Computed values

When Li₁₁Cr₃Ti₄O₁₈ (C2/m) is calculated with r2SCAN+U, the volume per atom is 8.8 Å³ per atom. We ran DFT (r2SCAN) on Sc₂Ag₃Ge₃ (Amm2) and found that its formation enthalpy is -0.35 eV atom⁻¹. When Mn₄Ni₂As (P4/mmm) is calculated with DFT (r2SCAN), the theoretical bandgap energy is 0.00 eV. We ran hybrid DFT (HSE06) on As₂O₃F₄ (C2/c) and found that its theoretical bandgap energy is 4.45 eV.